Calculated properties

the second intermediate in the aqueous cleavage of the Si-N bond of Si(NH2)2-NH in the ring Si(NH2)2NH(SiH2NH)3 (a cluster model of silicon nitride) by water (helped by H3PO4), 3 further explicit waters, etchant at 1 mol/L, associative path; at this point: adduct
functional: B3LYP-D4/C-PCM
r(Si–N_leaving): 1.750 Å
new Si–O bond length: 1.668 Å
∠(new ligand–central atom–leaving group): 120 deg

zinc blende BP, iridium replacing boron
functional: G0W0 from r2SCAN + r2SCAN relaxation energies
remark: spin-orbit coupling matters here, and is left out; less sure for a partly filled d or f shell; a charge may not be stable; not converged with the cell's size; not checked against measurements
acceptor ionization energy (0/-): 1.90 eV

reaction in which HO2⁻ in water oxidizes the silicon–silicon bond of the Si model cluster SiF3-SiH2SiH3, 3 further explicit waters, etchant at 1 mol/L, multistep oxidation
functional: PBE0-D3(BJ)/SMD//B3LYP-D4
remark: this method missed its lab check; another path, with a much lower barrier, may be taken instead
Gibbs free energy barrier at 25 °C (largest rise from the reactants or any preceding minimum): 61.8 kJ/mol
log10(k_Eyring/s⁻¹) per bond at 25 °C with 1 mol/L etchant: 2.0

migration of atomic fluorine out toward the Al-terminated (001) face of θ-phase CuAl2, the most weakly bound atom of an adsorbed layer of 9.6 F atoms/nm² (7 per cell), with the others left on the surface, from its most stable site 2.15 to 5 Å deep to that up to 2.15 Å deep
functional: RPBE on rescaled rev-vdW-DF2 geometries
remark: not checked against measurements; the layer reconstructs the surface, and other reconstructions may be lower; a whole plane shifted sideways, so it may depend on the slab's size; the saddle leads to a state with a displaced host atom
overall barrier height excluding zero-point energy: 0.44 eV

indium gallium oxide (amorphous, 3 In per 1 Ga), O atom (bonded to 4 In; 2.28 Å from the defect) at interstitial H (charge -1; as H on metal; nearest metals In at 1.7 Å, In at 2.0 Å, In at 3.0 Å, In at 3.3 Å and In at 3.4 Å)
functional: r2SCAN
remark: such values missed their lab check; a learned potential made the glass; usually not the lowest form at this charge
¹⁷O C_Q: -2.05 MHz
quadrupolar asymmetry parameter η_Q: 0.09

the first transition state in the aqueous cleavage of the Si-Ge bond of SiH2(OH)-GeH3 (a cluster model of SiGe) by OH⁻ with N(CH3)4⁺, 3 further explicit waters, etchant at 1 mol/L, its parts already together, associative path; at this point: Si-O forms and H transfer
functional: ωB97M-V/SMD//B3LYP-D4
Wiberg bond order between the central Si and the leaving Ge: 0.93
charge of the central Si in Knizia's intrinsic atomic orbital scheme: 0.91 e
IAO partial charge of the leaving germanium atom: 0.14 e
Wiberg bond order (WBO) of the forming silicon–oxygen bond: 0.28

elementary step H2* → 2H* on Ru(10-15) in the presence of 2.4 acac* per nm², 1.69 nm² cell, acac: acetylacetonate
functional: rev-vdW-DF2
length of the breaking H-H bond at the TS: 1.09 Å
modulus of the imaginary harmonic frequency of the transition structure on a rigid slab: 610 1/cm
net Bader charge on the adsorbate in the activated complex: -0.08 e
zero-point energy correction to the forward activation energy: -0.07 eV

interstitial O near the interface of amorphous HfO2 on monolayer WSe2, 0.1 Å into the monolayer WSe2 from interface 1, bonded to 1 Hf + 1 Se at charge 0, bonded to 3 Hf at charge -2, Fermi level at the VBM of monolayer WSe2, against O2 molecules
functional: HISS
remark: one site in one model; the defect moves or rebonds away from this site; not converged with the cell's size; its depth differs with its charge; not checked against measurements
E_form(q = -2): -0.82 eV

polar Pca2_1 Hf0.5Zr0.5O2(001) slab between the (110) faces of two tungsten electrodes shorted together, 8 cation planes thick, ordered alloy, bcc W strained to fit the film, single domain, polarization counted from cubic fluorite, with Sn in place of all the outermost cations at its top interface
functional: LDA on r2SCAN+rVV10 geometries
remark: not checked against measurements; an interface reacted; such voltages were far off in lab checks, mostly with the wrong sign
built-in potential V_bi (n-type Schottky barrier at the top electrode minus that at the bottom, at D = 0): 0.45 V

Si–Si bond-breaking reaction of HF2⁻ with SiH3-SiH3, a cluster model for silicon, in water, 4 further explicit waters, etchant at 1 mol/L, associative path
functional: DLPNO-CCSD(T)/CBS//B3LYP-D4 plus ωB97M-V/SMD solvation
remark: this method missed its lab check; the change with temperature is unreliable
log10(k_Eyring/s⁻¹) per bond at 80 °C with 1 mol/L etchant: -4.8

gaseous CoF(iPr-amd), name: (N,N'-diisopropylacetamidinato)fluorocobalt
functional: binary-encounter-Bethe (BEB) theory on G0W0 levels//ωB97X-D3(BJ)
remark: not checked against measurements
total electron ionization cross section at 10 eV: 0.337 Å²
total electron ionization cross section at 12 eV: 0.941 Å²
total electron ionization cross section at 15 eV: 3.38 Å²
total electron ionization cross section at 20 eV: 9.55 Å²
total electron ionization cross section at 30 eV: 19.1 Å²
total electron ionization cross section at 50 eV: 27.7 Å²

Ti4 cluster on Ag(111), lowest flat-lying form
functional: r2SCAN+rVV10
shortest Ti-Ti distance in the cluster: 2.49 Å
closest contact with a surface Ag atom: 2.74 Å
overall charge state of the cluster from Bader charge analysis: 2.08 e
μ_spin(cluster), Hirshfeld: 0.7 μ_B
E_adh (vs. isolated cluster at its as-adsorbed geometry, positive if bound): 7.32 eV

CH4 on the (100) surface of iridium
functional: detailed balance with unit sticking on optB88-vdW//rev-vdW-DF2
remark: the same calculation in rev-vdW-DF2 missed its lab check on binding energies
lg(k_des/s⁻¹) at T = 200 °C: 10.8
lg(k_des/s⁻¹) at T = 300 °C: 11.0
lg(k_des/s⁻¹) at T = 400 °C: 11.1

bilayer of H-WSeTe (Se-W-Te from the bottom) sliding from AbA BcB to AbA CaC stacking, sites lettered from the bottom, anions in capitals
functional: optB86b-vdW
remark: not checked against measurements
lattice parameter fixed to that of the isolated monolayer: 3.410 Å
Δ(V_vac,top − V_vac,bottom): 104.4 mV
reversible 2D polarisation P_⊥ (half the absolute change in perpendicular dipole moment per unit area): 0.462 pC/m

HfO2/Ge(001) interface with a nearby oxygen vacancy, 1.2 Å into the amorphous HfO2 from interface 1, the upper (001) face of Ge against HfO2, at a site bonded to 1 Ge + 1 Hf
functional: HSE06
remark: one site in one model; a metastable level; not converged with the cell's size; this method missed its lab check
ε(+1/0) − E_VBM, Ge: 0.33 eV
separation of the Ge conduction-band bottom from the +1/0 charge-state transition level, E_CBM − ε: 0.33 eV
trap energy E_T − E_V for the +1/0 transition, with respect to the a-HfO2 valence band: 2.23 eV
energy from the +1/0 transition level up to the amorphous HfO2 CBM: 3.33 eV

a-InGaZnO4 (6.9 OH/nm²), C atom (in C2H5Ga; bonded to 2 H, C and Ga) of the adsorbed product of the step O-H* + O-GaEt2* → (O)2GaEt* + C2H6 (earlier: GaEt3 binds at O-H and loses Et as C2H6), coverage 0.86 per nm²
functional: PBEsol ΔSCF on r2SCAN+rVV10 geometries
remark: not checked against measurements; one small patch, and a learned potential made the glass; the surface is metastable, as it has a lower form; the product may have lower forms
C 1s binding energy shift referenced to C bonded to 2 H, C and Ga in gaseous triethylgallium: -0.77 eV

hydroxylated α-Al2O3(0001), with 15.3 bridging OH per nm², O atom (in C2CoO2; bonded to C; one of 2 alike) of the adsorbed product of the step O-H* + CoCp(CO)2 → O-Co(CO)2* + CpH, coverage 0.73 per nm²
functional: r2SCAN on r2SCAN+rVV10 geometries
remark: the product may have lower forms
Bader charge on O in the ground state: -1.15 e
difference between the highest and lowest initial-state O 1s shifts of like atoms: 0.12 eV

amorphous indium gallium zinc oxide with an atomic ratio of In:Ga:Zn = 1:1:2, In atom (bonded to 6 O; 3.40 Å from the defect) at interstitial H (charge -1; as a hydroxyl; nearest metals Zn at 2.4 Å, In at 2.6 Å, In at 2.7 Å, Ga at 2.9 Å and Zn at 2.9 Å)
functional: r2SCAN
remark: such values missed their lab check, which had only other elements; a learned potential made the glass; it may ionize in a larger cell; metals trap two of the electrons, and in HSE06 such forms are almost never as stable as charge +1; includes a lasting rearrangement of the glass; the sign means little, as η is near 1
QCC C_Q for In-115: 213 MHz
quadrupolar asymmetry parameter η_Q: 0.98

product complex of the gas-phase oxygen transfer Rh(EtCp) + N2O → RhO(EtCp) + N2, triplet
functional: ωB97X-D3(BJ)
r(N–O) of the scissile bond: 3.64 Å
Mayer bond order for the nitrogen–oxygen bond that undergoes cleavage in the reaction: 0.00
Rh–O distance (bond formed in the reaction): 1.80 Å
Rh-O MBO (bond formed on reaction): 1.29

CaTiO3 (perovskite, 8 f.u. cell, 4 Na in place of Ca, 4 Nb in place of Ti), one quasi-random cell, stress-free, space group P1, pseudocubic axes a ≤ b ≤ c
functional: PBEsol
remark: not checked against measurements; the perovskite cell's tilts and polarity may come from its cation order; includes local shifts around the defects
mean Ti polar displacement along the a axis: 0.003 Å
avg. Ti polar shift ∥ b: 0.020 Å
mean polar displacement Δ_Ti along c: 0.115 Å

aluminum substituting for cobalt at the coincidence interface between Si-terminated CoSi2(111) and Si-terminated 3C-SiC(111), substituting on the most compressed Co site, one solute atom per 1.10 nm², matched at 9:13 surface cells, rotated by 13.9°, SiC strained by 1.5% and 1.5%
functional: r2SCAN
remark: not checked against measurements; an idealized interface, with no sites tried inside the SiC
ΔE_seg from a substitutional site in bulk CoSi2 (negative = attractive): -0.03 eV

the reaction Al(N(CH3)2)(Cp)* → Al(N(CH3)2)* + (Cp)* on Al-terminated D023-ZrAl3(110)
functional: optB88-vdW//rev-vdW-DF2
remark: this method puts whole depositions too far uphill
ΔE_rxn (species adsorbed separately): 0.43 eV

silicon at the coincidence interface joining Ru(0001) to a graphene bilayer, one solute atom per 0.82 nm², matched at 13:16 surface cells, rotated by 13.9°, graphene strained by -1% and -1%
functional: r2SCAN+rVV10
remark: not checked against measurements; an idealized interface, with no sites tried inside the graphene
ΔE_seg for the most stable segregation site, bulk Ru substitutional reference (negative = attractive): -1.12 eV

H2O2-induced oxidation in water of the Ge–Si linkage in a Ge(SiH3)2(OH)–SiH3 cluster representing SiGe, 3 further explicit waters, etchant at 1 mol/L, multistep oxidation
functional: LC-ωPBE-D3(BJ)/SMD//B3LYP-D4
remark: this method missed its lab check
free energy of the pre-reaction complex with respect to the isolated reactants at 25 °C: 19.8 kJ/mol
free energy of INT1 (bond still intact) relative to isolated reactants at 25 °C: 84.4 kJ/mol
free energy of the second intermediate with respect to the isolated reactants, bond unbroken, 25 °C: 72.3 kJ/mol
G(Int3) − G(separated reactants), bond broken, nothing in its place, 25 °C: 74.6 kJ/mol
Gibbs energy of the fourth transition state relative to the separated reactants (Ge-O forms and O-O breaks, 25 °C): 119.3 kJ/mol
Gibbs energy ΔG of the post-reactive complex relative to the reactants at infinite separation (25 °C): -418.5 kJ/mol